crystal  space group  functional  static dielectric constant κ
SiTeO4  P21/m  r2SCAN+D4  11